When an O atom (bonded to 2 Ga and 1 Zn; 2.58 Å from the defect) at an O vacancy holding one H (charge -1; as H on metal; the missing O was bonded to 2 Ga and 1 Zn; nearest metals Ga at 1.6 Å, Zn at 1.7 Å, Ga at 2.1 Å, Ga at 3.1 Å and Zn at 3.5 Å) in amorphous InGaZnO4 quenched at 3 K/ps is calculated with DFT-r2SCAN (remark: not checked against measurements; a learned potential made the glass; it may ionize in a larger cell; metals trap two of the electrons, and in HSE06 such forms are almost never as stable as charge +1; without the cell's charged background, about 0.2 eV higher per unit of positive charge; with the core hole its sign may differ), the initial-state O 1s core-level shift (CLS) from the mean O binding energy in the defect-free film is -0.07 eV and the ΔE_B(O 1s, initial state) with respect to the same site in the defect-free cell is 0.13 eV.

We ran r2SCAN ΔSCF on a Zn atom (neighbours O at 1.93, 1.97, 2.05 and 2.05 Å; nearest metal Ga at 3.16 Å; 2.48 Å from the defect) at interstitial H (charge +1; as a hydroxyl; nearest metals Zn at 2.4 Å, Zn at 2.5 Å, Zn at 2.6 Å, In at 2.8 Å and In at 3.6 Å) in In-Ga-Zn oxide (amorphous, 4:2:3 metal atomic ratio) (remark: not checked against measurements; a learned potential made the glass; includes a lasting rearrangement of the glass; without the cell's charged background, about 0.2 eV higher per unit of positive charge) and found that its Zn 2p BE shift vs. mean Zn BE of the defect-free film is 0.19 eV.

When gaseous YCl3(OMe2) (name: trichloro(dimethyl ether)yttrium) is calculated with ωB97X-D3(BJ), the Y–Cl distance (center to ligand) is 2.460 angstrom, the interatomic distance d(Y-O) is 2.286 angstrom, the narrowest Cl–Y–Cl angle is 117 degrees, the widest angle at yttrium between two Y–Cl bonds is 121 degrees, the smallest angle subtended at yttrium by its chlorine and oxygen neighbours is 92 degrees and the widest Cl–Y–O angle is 100 degrees.

We ran r2SCAN ΔSCF on r2SCAN+rVV10 geometries on a C atom (in C7H5CoO2; bonded to H, 2 C and Co; one of 5 alike) of reacted CoCp(CO)2 (inserted into a surface Si-Si bond) on (2×1)-reconstructed Si(100) surface with each dimer atom capped by one F (coverage 0.85 per nm²) (remark: its lab check passed, but had no case like this; other products may be lower) and found that its binding energy E_b of the carbon 1s level with respect to the vacuum level of the surface without adsorbates (calibrated to one measured line) is 290.49 eV.